First-principles data

formula & symmetry & case & functional & remark & a$_{iso}$(¹⁴N) [MHz] & ¹⁴N dipolar HFCC A$_{dip}$ (A∥ = A$_{iso}$ + 2A_dip) [MHz] \\
\hline
BN & F-43m & O on N's site next to a vacancy of B, charge 0, spin 1, about C3v symmetry, nucleus: N with 4 B at 1.56 to 1.58 Å, 2.46 Å from the atom with the most spin, mean of 3 alike & r2SCAN on HSE06 geometries & in a test radical the isotropic part was over 25% off the all-electron value & 3.23 & 1.14 \\
wurtzite aluminum nitride & P6$_3$mc & Fe-for-Al substitution, charge 0, spin 5/2, about C3v symmetry, nucleus: N with 4 Al at 1.89 to 1.90 Å, 3.07 Å from the atom with the most spin & r2SCAN on HSE06 geometries & in a test radical the isotropic part was over 25% off the all-electron value & 0.19 & 0.25 \\